Simulation summary

- In4 N3 P1 in Cm, (001) biaxial strain, ε = +0.8%: GFN1-xTB (tight binding) strain energy Es 0.849 meV/atom, mean in-plane stress (negative in compression) 0.868 GPa
- Au2 Ca4 O1 in P21/m: DFT (PBEsol) density of states N(E) averaged over approximately EF ± 0.4 eV 0.447 states/eV per atom